First-principles data

* Si3Ge (P-4m2) with Bi on 12.5% of the Ge sites (1.5×10²¹ cm⁻³), ordered alloy, periodic array of neutral dopants, at the undoped r2SCAN lattice, no spin-orbit coupling: r2SCAN (remark: the same calculation in HSE06 missed its lab check; the sampled k-points may miss some valleys) optical effective mass m*$_{opt}$ of the dopant-free host with as many extra electrons and a uniform neutralizing background 0.461 m₀, bare plasma energy of the jellium-doped host at the same electron density 2.12 eV
* B1 magnesia, C-for-O substitution ($\mathrm{C_{O}}$), charge -2, defect conc. 1E20 cm-3, w/o free-carrier scattering: r²SCAN + T-matrix and Boltzmann transport (remark: this method missed its lab check on dopants that give free carriers) avg. phonon-defect scattering rate (ΔM only, f = 2 THz) 0.0022 ns⁻¹, avg. phonon-defect scattering rate (ΔM only, f = 3 THz) 0.010 ns⁻¹, avg. phonon-defect scattering rate (ΔM only, f = 4 THz) 0.030 ns⁻¹, avg. phonon-defect scattering rate (ΔM only, f = 6 THz) 0.12 ns⁻¹, avg. phonon-defect scattering rate (ΔM only, f = 8 THz) 0.18 ns⁻¹, avg. phonon-defect scattering rate (ΔM only, f = 12 THz) 8.1 ns⁻¹
* gaseous Nb(O)H2, name: dihydridooxoniobium: CCSD(T)//ωB97X-D3(BJ) (remark: not checked against measurements) first vertical ionization energy 8.28 eV, vertical EA 0.91 eV, EA_adiab 1.49 eV, VDE (anion) 1.91 eV
* carbon (Fd$\bar{3}$m), nitrogen-vacancy (NV) center ($\mathrm{V_{C}}$–$\mathrm{N_{C}}$), most stable geometry for each charge state: HSE06 thermodynamic transition level ε(+1/0) relative to the valence band maximum at a hydrostatic volumetric strain of -1.5% 0.886 eV, thermodynamic transition level ε(+1/0) relative to the valence band maximum at a hydrostatic volumetric strain of +1.5% 0.844 eV, charge transition level ε(+1/0) relative to the VBM at -2% biaxial strain in the (001) plane, most favorable defect orientation 0.711 eV, charge transition level ε(+1/0) relative to the VBM at +2% biaxial strain in the (001) plane, most favorable defect orientation 0.501 eV, CTL (+1/0) from the valence band edge at -1% strain, [110] uniaxial loading, most favourable orientation 0.826 eV, CTL (+1/0) from the valence band edge at +1% strain, [110] uniaxial loading, most favourable orientation 0.817 eV
* hydroxyl-covered β-Ga$_2$O$_3$(010) surface bearing 5.8 terminal and 5.8 bridging OH groups nm⁻², reaction (O)2GaMe* + H2O → (O)2Ga(OH)* + CH4 (co-reactant's ligand exchange; following O-H* + GaMe3 → O-GaMe2* + CH4 and then O-H* + O-GaMe2* → (O)2GaMe* + CH4; the grafted Ga is bonded to two O and two OH of the surface), surface cell area 1.37 nm²: RPBE//r²SCAN+rVV10 (remark: r2SCAN+rVV10 missed its lab check on barriers; a higher saddle may lie on the way; a lower path may exist; the barrier may be largely the molecule's release from another site) E$_a$ from the adsorbed state 1.46 eV, transition-state energy relative to the separated reactants 1.08 eV, activation energy of the reverse reaction starting from the adsorbed products 1.19 eV
* monoclinic HfO2 (P21/c), interstitial C, charge +3, spin 1/2, about C1 symmetry, nucleus: O with 1 C at 1.35 Å and 3 Hf at 2.23 to 2.41 Å, 1.35 Å from the atom with the most spin: HSE06 (remark: this charge is never the stable one) smallest-magnitude principal value of the ¹⁷O hyperfine tensor -7.75 MHz, intermediate-magnitude principal value of the ¹⁷O hyperfine tensor -8.85 MHz, ¹⁷O principal hyperfine coupling constant (largest in magnitude) -58.7 MHz, core spin-polarisation contribution to A$_{iso}$(¹⁷O) 12.0 MHz
* SiH$_2$I$_2$ bound to hydroxylated α-Al$_2$O$_3$(0001), areal density of bridging OH 15.3/nm², molecular adsorbate, areal density 0.73 nm⁻²: r²SCAN+rVV10 adsorption-induced deformation energy of the surface 1.13 eV, adsorbate deformation energy 2.40 eV, interaction energy between the distorted adsorbate and distorted surface -4.28 eV, nonlocal dispersion contribution to the adsorption energy -0.42 eV, zero-point vibrational energy difference upon adsorption 0.06 eV, highest harmonic wavenumber of the adsorbate 2281 1/cm
* Ca$_2$Pd$_2$Cd (Immm), r²SCAN geometry, a < b < c setting: LAK + Boltzmann transport with a constant relaxation time (remark: the same calculation in r2SCAN missed its lab check on Hall coefficients for a constant mean free path) ordinary R$_H$ (B ∥ a, B → 0, 295 K) -1.19 ×10⁻¹⁰ m³/C, ordinary low-field Hall coefficient R$_H$ for B ∥ b at 295 K (negative for electrons) -1.02 ×10⁻¹⁰ m³/C, 295 K low-field ordinary Hall coefficient (B along c, electrons negative, holes positive) -2.42 ×10⁻¹⁰ m³/C, directional mean of the ordinary Hall coefficient for ω$_{cτ}$ ≪ 1 at 295 K (R$_H$ < 0 for electrons) -1.54 ×10⁻¹⁰ m³/C
* adsorbed N$_2$ on bare W(110), molecular adsorbate, areal density 0.88 nm⁻²: rev-vdW-DF2 (remark: the same calculation in r2SCAN+rVV10 missed its lab check) adsorption energy (negative if bound) -1.70 eV
* α-AlF$_3$ (01$\bar{1}$2) surface with one additional AlF$_3$ unit on it, ligand transfer F* + BCl3 → Cl* + BFCl2, which hands Cl to the added Al atom (originally bonded to 5 F; already with 2 Cl in place of as many F), surface unit cell of 1.92 nm²: ωB97M-V//r²SCAN+rVV10 (remark: not checked against measurements) adsorption energy before reaction (negative if bound) -1.11 eV
* low-cristobalite SiO$_2$(101) with 4.9 single silanol groups per square nanometre, reaction O-Hf(C5H5)(NMe2)2* + H2O → O-Hf(NMe2)2(OH)* + CpH (co-reactant's ligand exchange; following O-H* + HfCp(NMe2)3 → O-Hf(C5H5)(NMe2)2* + HNMe2; the grafted Hf is bonded to one O of the surface), surface cell area 1.63 nm²: ωB97M-V//r²SCAN+rVV10 (remark: not checked against measurements) adsorption energy before reaction (negative if bound) -0.70 eV, reaction energy from separated reactants to separated products 0.23 eV, reaction energy from separated reactants to separated products, best site found 0.16 eV, reaction energy excluding product desorption (separated reactants to adsorbed products) -0.27 eV, desorption energy of the volatile product 0.50 eV
* decomposition CH$_3$CH* → CH$_3$C* + H* over Ni-terminated δ-Ni$_2$Si(100), indexed with b < a < c: RPBE//rev-vdW-DF2 (remark: not checked against measurements) reaction energy relative to isolated adsorbed species, without coadsorbate interactions 0.41 eV